| formula | case | method | remark | Mo 3d5/2 BE (vs. E_F, one-point calibration to experiment) [eV] | Mo 3d5/2 binding energy shift relative to the substrate peak [eV] |
|---|---|---|---|---|---|
| adsorbate-free Mo(110) | surface Mo atom (bonded to 10 Mo, and to O and C of the adsorbate; level with the adsorbate-free surface's top heavy atom; one of 3 alike) beside intact adsorbed tricarbonyl(1,3-cyclohexadiene)ruthenium, coverage 0.89 per nm² | RPBE ΔSCF on r2SCAN+rVV10 geometries | its lab check passed, but had no case like this | 227.84 | -0.05 |